Crystal	Space group	Theory	Remark	Result
MgTe₂Zn	I4̄2d	GW (G0W0@r2SCAN)	-	computed least direct gap 3.31 eV; quasiparticle weight at valence top 0.78; quasiparticle weight at conduction bottom 0.81; computed band gap with spin-orbit coupling 3.05 eV; computed least direct gap with spin-orbit coupling 3.05 eV
Rb₂HPO₄·2H₂O	P2₁/c	HSE06	-	computed least direct gap 6.58 eV; computed band gap with spin-orbit coupling 6.56 eV
CrF₆Rb₂Sn	C2/m	HSE06	-	computed least direct gap 3.38 eV; computed band gap with spin-orbit coupling 3.24 eV
hexagonal H₃HoO₃	-	HSE06	4f levels left out	computed least direct gap 5.51 eV